With r²SCAN, we obtain for an O atom (bonded to 3 Ga; 3.65 Å from the defect) at an O vacancy holding two H (charge 0; as two H on metals; the missing O was bonded to 2 In and 2 Ga; nearest metals Ga at 2.1 Å, In at 2.1 Å, Ga at 2.2 Å, In at 2.5 Å and Ga at 3.3 Å) in amorphous indium gallium oxide with an atomic In:Ga ratio of 3:1 (remark: not checked against measurements; a learned potential made the glass; with the core hole its sign may differ) an initial-state ΔBE(O 1s) vs. the O mean in the defect-free film of 0.79 eV and an initial-state oxygen 1s core-electron binding energy minus that of the same atom without the defect of 0.01 eV.